Simulation summary

1. Hf1 Ni3 (Pm-3m, cubic), lattice fixed to that of HfIr3: DFT (r2SCAN) (remark: doubtful: the average over energy may be far from the value at the Fermi level itself, and can even change the other way) density of states within about 0.2 eV of the Fermi level 0.409 states/eV per atom
2. Al1 Cd4 In1 Si2 Sr2 (C2, monoclinic), lattice fixed to that of Sr2Zn4AlInSi2: DFT (LDA) density of states within about 0.2 eV of the Fermi level 0.225 states/eV per atom